Calculated properties

* TaCoSi (space group Pnma), Nb(Ta) defect, sublattice concentration 1/8: HSEsol electronic DOS in a window of about ±0.4 eV centered on the Fermi energy 0.218 states/eV per atom
* Ca4Mg3 (space group R-3), Ca(Mg)^{0} defect, 28-atom supercell: DFT-PBEsol electronic DOS in a window of about ±0.4 eV centered on the Fermi energy 0.941 states/eV per atom
* BaNbNiAs2 (space group I-4m2): r2SCAN+rVV10 electronic DOS in a window of about ±0.4 eV centered on the Fermi energy 0.664 states/eV per atom
* Ni2SnSb (space group P-6m2), V(Sn)^{0} defect, 32-atom supercell: DFT-r2SCAN electronic DOS in a window of about ±0.4 eV centered on the Fermi energy 0.506 states/eV per atom
* Ta2Ru3Co3 (space group P-4m2), Ir substituting for Co (next to 4 Co, 4 Ru and 4 Ta), 1 in 12: DFT-PBEsol electronic DOS in a window of about ±0.4 eV centered on the Fermi energy 1.071 states/eV per atom
* Sr2Ag4In3Al (space group P-4m2): optB88-vdW electronic DOS in a window of about ±0.4 eV centered on the Fermi energy 0.502 states/eV per atom
* 6H-BaFeO3 (space group P63/mmc), Sc substituting for Ba (site 2 of 2), 1 in 6: DFT-PBEsol electronic DOS in a window of about ±0.4 eV centered on the Fermi energy 0.334 states/eV per atom, spin polarization near E_F -74.10 %, total spin magnetic moment of the cell 19 Bohr magnetons, maximum spin magnetic moment on a single atom 3.566 Bohr magnetons
* V6IrGa (space group Pm-3), neutral antisite vanadium on the Ir sublattice, 32-atom supercell: MVS electronic DOS in a window of about ±0.4 eV centered on the Fermi energy 0.881 states/eV per atom
* W3ReS2Se6 (space group Pm), V substituting for W (site 2 of 3), 1 in 6: DFT-r2SCAN electronic DOS in a window of about ±0.4 eV centered on the Fermi energy 0.272 states/eV per atom
* rocksalt hafnium monocarbide, F(C) defect, dopant: F, 6.25%: DFT-r2SCAN electronic DOS in a window of about ±0.4 eV centered on the Fermi energy 0.180 states/eV per atom
* LaPdP (space group P63/mmc), Ba substituting for La, 1 in 8: OFR2 (remark: doubtful) electronic DOS in a window of about ±0.4 eV centered on the Fermi energy 0.211 states/eV per atom
* HfTiInN (space group P-3m1), Fe(Ti) defect, sublattice concentration 1/8: DFT-r2SCAN electronic DOS in a window of about ±0.4 eV centered on the Fermi energy 0.390 states/eV per atom, spin polarization near E_F -3.08 %, total spin magnetic moment of the cell 2.99 Bohr magnetons, maximum spin magnetic moment on a single atom 2.890 Bohr magnetons
* YIrGa (space group Pnma), Sc substituting for Y, 1 in 8: DFT-PBEsol electronic DOS in a window of about ±0.4 eV centered on the Fermi energy 0.571 states/eV per atom
* HfCu2Al (space group P63/mmc), Sn(Al) defect, sublattice concentration 1/8: DFT-PBEsol electronic DOS in a window of about ±0.4 eV centered on the Fermi energy 0.342 states/eV per atom
* TaCrP (space group P31m), V(Cr)^{0} defect, 27-atom supercell: DFT-r2SCAN (remark: doubtful) electronic DOS in a window of about ±0.4 eV centered on the Fermi energy 0.541 states/eV per atom, spin polarization near E_F 5.77 %, total spin magnetic moment of the cell 1.208 Bohr magnetons, maximum spin magnetic moment on a single atom 0.824 Bohr magnetons
* Ba4ZnIn2 (space group I4/mmm), Ga substituting for Zn, 1 in 4: DFT-r2SCAN electronic DOS in a window of about ±0.4 eV centered on the Fermi energy 0.872 states/eV per atom
* WCoPt (space group Imm2), W(Pt)^{0} defect, 27-atom supercell: DFT (LDA) electronic DOS in a window of about ±0.4 eV centered on the Fermi energy 0.893 states/eV per atom
* Y3InN2 (space group P63/mmc), Gd(Y) defect (6-fold site), sublattice concentration 1/18: DFT-HSE06 electronic DOS in a window of about ±0.4 eV centered on the Fermi energy 0.283 states/eV per atom, spin polarization near E_F 0.02 %, total spin magnetic moment of the cell 7.329 Bohr magnetons, maximum spin magnetic moment on a single atom 7.013 Bohr magnetons
* Si6C (space group R3m), V(Si)^{0} defect (site 11 of 12), 42-atom supercell: DFT-PBEsol electronic DOS in a window of about ±0.4 eV centered on the Fermi energy 0.180 states/eV per atom
* HfFe4Al (space group F-43m), Hf(Al)^{0} defect, 24-atom supercell: DFT-PBEsol electronic DOS in a window of about ±0.4 eV centered on the Fermi energy 0.854 states/eV per atom, spin polarization near E_F -0.25 %, total spin magnetic moment of the cell 22.48 Bohr magnetons, maximum spin magnetic moment on a single atom 1.603 Bohr magnetons
* YCo2Si2 (space group I4/mmm): DFT-PBEsol electronic DOS in a window of about ±0.4 eV centered on the Fermi energy 0.598 states/eV per atom
* La2Pt4Ga3Si (space group C222), V(Pt)^{0} defect (site 3 of 3), 30-atom supercell: r2SCAN+SOC electronic DOS in a window of about ±0.4 eV centered on the Fermi energy 0.514 states/eV per atom
* Ba2PdSn3 (space group Fmmm): DFT-PBEsol electronic DOS in a window of about ±0.4 eV centered on the Fermi energy 0.558 states/eV per atom
* KAgF3 (space group Pnma): r2SCAN+rVV10 electronic DOS in a window of about ±0.4 eV centered on the Fermi energy 0.290 states/eV per atom
* YC (space group C2/m): DFT-PBEsol electronic DOS in a window of about ±0.4 eV centered on the Fermi energy 0.532 states/eV per atom
* BaMgAg (space group Pnma), Pb(Mg) defect, sublattice concentration 1/8: DFT-PBEsol electronic DOS in a window of about ±0.4 eV centered on the Fermi energy 0.629 states/eV per atom
* TiNi2Cu (space group Pmmn), Mg(Ti) defect, sublattice concentration 1/8: DFT-PBEsol electronic DOS in a window of about ±0.4 eV centered on the Fermi energy 0.581 states/eV per atom
* Sc10In3Te3 (space group P-62m): DFT (LDA) electronic DOS in a window of about ±0.4 eV centered on the Fermi energy 0.896 states/eV per atom
* ordered In0.75Ga0.25Te (space group Cmmm), Hg(Ga) defect, sublattice concentration 1/4: vdW-DF2 electronic DOS in a window of about ±0.4 eV centered on the Fermi energy 0.411 states/eV per atom
* Ru2Al3 (space group I4/mmm), Cu substituting for Ru, 1 in 10: r2SCAN+rVV10 electronic DOS in a window of about ±0.4 eV centered on the Fermi energy 0.251 states/eV per atom
* HfRh2Ag (space group P4/mmm), Hf(Ag)^{0} defect, 32-atom supercell: DFT-HSE06 (remark: doubtful) electronic DOS in a window of about ±0.4 eV centered on the Fermi energy 0.283 states/eV per atom
* YbRh2 (space group Fd-3m): DFT-r2SCAN (remark: 4f moments left out) electronic DOS in a window of about ±0.4 eV centered on the Fermi energy 0.883 states/eV per atom, spin polarization near E_F -9.32 %, maximum spin magnetic moment on a single atom 0.130 Bohr magnetons